| Crystal | Case | Method | Remark | Result |
|---|---|---|---|---|
| bond-breaking step CH3CH2I* → C2H5* + iodine adatom on iridium (111) with a preadsorbed CH2CHCH2 density of 2.9 nm⁻² | 1.03 nm² cell | RPBE//rev-vdW-DF2 | not checked against measurements | reaction energy relative to isolated adsorbed species, without coadsorbate interactions -0.76 eV |
| the reaction Ti(CH3)2* → Ti(CH3)* + CH3* on Si/Ti-terminated Ti5Si3(0001) | - | RPBE//rev-vdW-DF2 | this method puts whole depositions too far uphill; the program warned about an electronic state | reaction energy relative to isolated adsorbed species, without coadsorbate interactions -0.42 eV |
| reaction Cu(P(CH3)3)(acac)* + H* → Cu(P(CH3)3)* + Hacac* on Al/Cu-terminated η2-CuAl(001) (axes b < c < a) | Hacac: acetylacetone (enol), acac: acetylacetonate | optB88-vdW//rev-vdW-DF2 | this method puts whole depositions too far uphill | reaction energy relative to isolated adsorbed species, without coadsorbate interactions -0.33 eV |
| AlH2Cp(ads) → AlH2(ads) + C5H5(ads) on Al/Ru-terminated RuAl (110) | - | optB88-vdW//rev-vdW-DF2 | this method puts whole depositions too far uphill; an adsorbate's ring lies on the surface, and has nearly left its metal | reaction energy relative to isolated adsorbed species, without coadsorbate interactions 0.15 eV |
| surface reaction CH4(ads) → CH3(ads) + H(ads) on Al/Co-terminated CoAl(110) initially covered with Al(CH3) at 6.6 per nm² | 0.91 nm² cell | rev-vdW-DF2 | not checked against measurements; the layer rearranges into a higher form than its reference, and a lower one may exist | reaction energy relative to isolated adsorbed species, without coadsorbate interactions 0.76 eV |
| the reaction HfCpCl* → Hf(Cp)* + Cl* on Si-terminated HfSi(210) (axes b < c < a) | - | RPBE//rev-vdW-DF2 | this method puts whole depositions too far uphill | reaction energy relative to isolated adsorbed species, without coadsorbate interactions 0.80 eV |
| ZnF2(110) carrying one additional ZnF2 formula unit | ligand transfer F* + SiCl4 → Cl* + SiFCl3, which hands Cl to the added Zn atom (originally bonded to 5 F), 1.65 nm² cell | ωB97M-V//r2SCAN+rVV10 | not checked against measurements; the product has a lower form | ΔE (separated reactants → separated products) -0.60 eV; product desorption energy 0.80 eV |
| the reaction CH2CH* → CH2* + CH* on Sc/Si-terminated ScSi(010) (axes c < a < b) | - | optB88-vdW//rev-vdW-DF2 | not checked against measurements | reaction energy relative to isolated adsorbed species, without coadsorbate interactions 0.57 eV |
| Si(111), with one Br on each top Si atom | etch step (*Si)3SiBr + Cl(g) → Si-Cl-Si, with the radical bridging the two atoms whose bond has parted (Cl• breaking the Si-Si back bond), 1.15 nm² cell | r2SCAN+rVV10 | not checked against measurements; its electronic state is in doubt; without the halogen atom's spin-orbit coupling | reaction energy relative to the separated reactants 0.50 eV |
| HCOOH* → HCOO* + H* step on the (0001) facet of Ru precovered with 1.3 DMPD per nm² | 1.59 nm² cell, dmpd: 2,4-dimethylpentadienyl | RPBE//rev-vdW-DF2 | not checked against measurements | reaction energy relative to isolated adsorbed species, without coadsorbate interactions -0.89 eV |
| Rh(111) surface, no adsorbates or surface termination groups | reaction WCl4* → WCl3* + Cl* (further dissociation; following WCl5 → WCl4* + Cl*; the grafted W is bonded to four Rh of the surface), 0.99 nm² cell | RPBE//r2SCAN+rVV10 | not checked against measurements; its electronic state is in doubt; r2SCAN+rVV10's magnetism here may be an artefact | reaction energy for forming the product at the most favorable site found -0.08 eV |
| Pt(111) with 3.7 F per nm² on its terrace | etch step *PtF5 + *F → PtF6(g) (the Pt is an adatom, and takes F from the terrace), 1.07 nm² cell | r2SCAN+rVV10 | not checked against measurements; its electronic state is in doubt; the open-shell product is less sure | E_rxn to the isolated products 3.74 eV; desorption energy of the gaseous product from its lowest adsorbed form found 3.58 eV |
| a-InGaZnO4 | reaction Zn-O + H2 → Zn-H + H-O of one molecule with one Zn-O bond, at one 1.99 Å bond picked for a low product, with the attacked Zn bonded to 4 O, and the leaving O to 1 Ga, 1 Zn and 1 In at angles of 100° and 116° to the bond | r2SCAN on r2SCAN+rVV10 geometries | the same calculation in r2SCAN+rVV10 missed its lab check on reaction energies; a learned potential made the glass; other bonds change too; the search is unsure in glasses with a metal; reducing the cations instead may be far more favourable; includes a lasting rearrangement of the glass | reaction energy ΔE referenced to the isolated molecule and the bare glass, negative if favorable -0.20 eV |
| the reaction Hf(NH)Cl* → HfCl* + NH* on Hf/N-terminated HfN(100) | - | rev-vdW-DF2 | this method puts whole depositions too far uphill | reaction energy relative to isolated adsorbed species, without coadsorbate interactions 2.43 eV |
| reaction Al(CH3CH(CH2)CH3)* + H* → Al* + CH3CH(CH3)CH3* on Al/Cu-terminated θ-CuAl2(101) | - | RPBE//rev-vdW-DF2 | this method puts whole depositions too far uphill | reaction energy relative to isolated adsorbed species, without coadsorbate interactions -0.18 eV |
| reaction tmeda* → CH3N(CH2)CH2CH2N(CH3)CH3* + H* on Al-terminated Ni2Al3(10-11) | tmeda: tetramethylethylenediamine | r2SCAN+rVV10//rev-vdW-DF2 | not checked against measurements | reaction energy relative to isolated adsorbed species, without coadsorbate interactions -0.56 eV |
| bond scission step Si(CH3)3(OC(CH3)(CHC(CH3)(O)))(ad) → Si(CH3)2(OC(CH3)(CHC(CH3)(O)))(ad) + CH3(ad) at the (0001) face of Co | - | rev-vdW-DF2 | not checked against measurements | reaction energy relative to isolated adsorbed species, without coadsorbate interactions -0.20 eV |
| Si2H6* → SiH3SiH2* + H* on Ni/Si-terminated NiSi(111) with 1.9 EtCp/nm² preadsorbed | 1.54 nm² cell | rev-vdW-DF2 | not checked against measurements | reaction energy relative to isolated adsorbed species, without coadsorbate interactions -1.27 eV |
| surface reaction Al(CH3)3(ads) + WOF4(ads) → Al(CH3)3F(ads) + WOF3(ads) on W(110) | - | rev-vdW-DF2 | this method puts whole depositions too far uphill; a pose with a barely broken bond is lower | reaction energy relative to isolated adsorbed species, without coadsorbate interactions -0.59 eV |
| SiH3CH3* → CH3* + SiH3* on F-precovered, Si-terminated Mo3Si(110) (17.7 F/nm²) | 1.35 nm² cell | optB88-vdW//rev-vdW-DF2 | not checked against measurements; the surface itself rearranges; the layer rearranges into a higher form than its reference, and a lower one may exist | reaction energy relative to isolated adsorbed species, without coadsorbate interactions 2.67 eV |
| the reaction SiH3CH3* → CH3* + SiH3* on Si-terminated PtSi(011) (axes b < a < c) precovered with 6.3 Cl per nm² | 1.58 nm² cell | optB88-vdW//rev-vdW-DF2 | not checked against measurements; the surface itself rearranges | reaction energy relative to isolated adsorbed species, without coadsorbate interactions 0.35 eV |
| a-GeS2 | reaction S-S + CH3OH → S-OCH3 + H-S of one molecule with one S-S bond, at one 2.06 Å bond picked as typical, with the attacked S bonded to 1 S and 1 Ge, and the leaving S to 2 S at an angle of 107° to the bond | r2SCAN on r2SCAN+rVV10 geometries | the same calculation in r2SCAN+rVV10 missed its lab check on reaction energies; a learned potential made the glass | reaction energy ΔE referenced to the isolated molecule and the bare glass, negative if favorable 1.02 eV |
| α-cristobalite SiO2(101) with 4.9 single silanols per nm² | reaction O-Sb(NMe2)2* + H → O-Sb(NMe2)* + HNMe2 (ligand's removal by a hydrogen atom; following O-H* + Sb(NMe2)3 → O-Sb(NMe2)2* + HNMe2; the grafted Sb is bonded to one O of the surface), 1.63 nm² cell | rev-vdW-DF2//r2SCAN+rVV10 | not checked against measurements | energy of the separated products relative to the separated reactants -1.49 eV |
| otherwise adsorbate-free Ge(001)-(2×1) | reaction PHC(CH3)3* → PC(CH3)3* + H* (decomposition of an adsorbed fragment; the group's H moves to a surface Ge atom that is three or more bonds from its site, and its P atom bonds to a surface Ge atom that is two bonds from its site) at the two atoms of one dimer (Ge-PHC(CH3)3 and Ge-H), 2.56 nm² cell | RPBE//r2SCAN+rVV10 | not checked against measurements | Δ_rE 0.35 eV; reaction energy for forming the product at the most favorable site found 0.01 eV |